Within DFT-PBEsol, Sr2Ag (C2/m) is found to have a DOS within ~0.2 eV of EF of 0.738 states/eV per atom.

A neutral Ti vacancy (site 1 of 2) in HfTi4C5 (C2/m) (30-atom cell) was studied in DFT-HSE06, where its DOS within ~0.4 eV of EF equals 0.205 states/eV per atom.

ordered Cd0.6Zn0.4Te0.8Se0.2 (Cm) was studied in DFT-PBEsol, where its electron band mass equals 0.06 m_0.

Within DFT-PBEsol, V_Cd^{0} in ordered Cd0.4Hg0.6Te (Cm) (30-atom cell, from the pure elements) (remark: doubtful) is found to have an E_form of 1.99 eV.